DFT results

We ran r²SCAN on Sr2Pd4CuGa3 (P-4m2) and found that its spectral width of the indefinite-permittivity range is 0.00 eV and its average interband contribution to Im(ε) in the 800–2500 nm range is 36.

We ran r²SCAN+rVV10 on C4H14Cl2N2S2Te (P-1) and found that its single-crystal elastic constant C45 is 0.0 GPa, its single-crystal elastic constant C46 is -0.2 GPa and its single-crystal elastic constant C56 is 0.7 GPa.

We ran HSE06 on Sr4Zr4O11 (Pm) and found that its calculated bandgap energy is 0.74 eV.

We ran r²SCAN+rVV10 shifted to the HSE06 gap on Rb2CuSbCl6 (Fm-3m) and found that its n(0) is 2.23, its high-frequency dielectric constant is 4.96, its index of refraction at 589 nm is 2.51, its absorption threshold for vertical transitions at α = 1 μm⁻¹ is 2.85 eV, its calculated energy difference ΔE (absorption onset minus band gap) is 1.22 eV and its absorption threshold for vertical transitions at α = 10 μm⁻¹ is 2.85 eV.